Simulation summary

[scalar-relativistic Hartree-Fock] pair of neutral In and W atoms in vacuum, head-on approach along the lowest potential curve found, at the stated c.m. energy (remark: not checked against measurements): minimum approach distance at an energy of 300 eV = 0.983 Å, minimum approach distance at an energy of 1000 eV = 0.739 Å, minimum approach distance at an energy of 3000 eV = 0.543 Å
[scalar-relativistic LDA] pair of neutral Cl and Cu atoms in vacuum, head-on approach along the lowest potential curve found, at the stated c.m. energy (remark: not checked against measurements): minimum approach distance at an energy of 1000 eV = 0.4898 Å, minimum approach distance at an energy of 3000 eV = 0.3271 Å
[scalar-relativistic Hartree-Fock] an isolated pair of neutral Fe and Cd atoms, lowest electronic state found, head-on collision, by centre-of-mass energy (remark: not checked against measurements): minimum approach distance at an energy of 1 eV = 2.531 Å, minimum approach distance at an energy of 3 eV = 2.113 Å, minimum approach distance at an energy of 10 eV = 1.723 Å, minimum approach distance at an energy of 30 eV = 1.412 Å, minimum approach distance at an energy of 100 eV = 1.098 Å, minimum approach distance at an energy of 300 eV = 0.836 Å
[scalar-relativistic r2SCAN] pair of neutral H and Mg atoms in vacuum, head-on approach along the lowest potential curve found, at the stated c.m. energy (remark: not checked against measurements): minimum approach distance at an energy of 1000 eV = 0.0998 Å
[scalar-relativistic CCSD(T)] isolated neutral Br–Br atom pair, head-on approach along the lowest potential curve found, at the stated c.m. energy (remark: not checked against measurements): minimum approach distance at an energy of 1 eV = 1.847 Å, minimum approach distance at an energy of 3 eV = 1.761 Å, minimum approach distance at an energy of 10 eV = 1.596 Å, minimum approach distance at an energy of 30 eV = 1.382 Å, minimum approach distance at an energy of 100 eV = 1.105 Å, minimum approach distance at an energy of 300 eV = 0.844 Å
[scalar-relativistic PBE0] an isolated pair of neutral Si and Ti atoms, lowest electronic state found, head-on collision, by centre-of-mass energy (remark: not checked against measurements): minimum approach distance at an energy of 1000 eV = 0.4371 Å, minimum approach distance at an energy of 3000 eV = 0.2837 Å
[scalar-relativistic MP2] pair of neutral Co and Ta atoms in vacuum, head-on approach along the lowest potential curve found, at the stated c.m. energy (remark: not checked against measurements; lacks spin-orbit coupling, which matters here; far from CCSD(T), as second order isn't enough): minimum approach distance at an energy of 1 eV = 1.479 Å, minimum approach distance at an energy of 3 eV = 1.444 Å, minimum approach distance at an energy of 10 eV = 1.358 Å, minimum approach distance at an energy of 30 eV = 1.228 Å
[scalar-relativistic LDA] an isolated pair of neutral S and Te atoms, lowest electronic state found, head-on collision, by centre-of-mass energy (remark: not checked against measurements; the basis may hold a barely bound electron too tightly): minimum approach distance at an energy of 3000 eV = 0.389 Å